Computed values

Calculations on V2MoCr [P4/mmm] with r²SCAN yield a magnetic moment per atom of 0.0 μB per atom. Calculations on Ca2LaMg2 [Cmcm] with r²SCAN yield a magnetic moment per atom of 0.1 μB per atom. Calculations on CuF7Tc [C2/c] with r²SCAN yield a magnetic moment per atom of 0.0 μB per atom. With r²SCAN+rVV10, we obtain for Hg3TaSe2F6 [C2/m] a magnetic moment per atom of 0.0 μB per atom. Calculations on Mo4O12Sr [Im-3m] with r²SCAN+U yield a magnetic moment per atom of 0.0 μB per atom. With r²SCAN+U, we obtain for Sr2PuCl8 [C2/m] a magnetic moment per atom of 0.4 μB per atom. With r²SCAN, we obtain for Am2Ba4In2O11 [Amm2] a magnetic moment per atom of 0.0 μB per atom. Calculations on C3Gd2Mo2 [C2/m] with r²SCAN yield a magnetic moment per atom of 0.0 μB per atom.